[optB88-vdW on rev-vdW-DF2 geometries] bare Cu(111), ordered monolayer of the carboxylic acid C19H38O2 (R-COOH → RCOO* + ½ H2, R = octadecyl), 5.21 molecules per nm², 2 per cell (remark: not checked against measurements): reaction energy per molecule (from the uncoated surface and the gas, negative if favourable) = -2.83 eV
[optB88-vdW on rev-vdW-DF2 geometries] pristine (110) facet of Mo, ordered monolayer of the amine C18H39N (R-NH2 → RNH2*, R = octadecyl), packing density 3.58 molecules/nm², 1 per supercell (remark: not checked against measurements): reaction energy per molecule (from the uncoated surface and the gas, negative if favourable) = -3.26 eV